First-principles data

* ordered CdS0.5Te0.5 (P3m1): Stillinger-Weber (force field) (remark: without LO-TO splitting) highest-frequency Γ mode without LO–TO splitting 347 cm⁻¹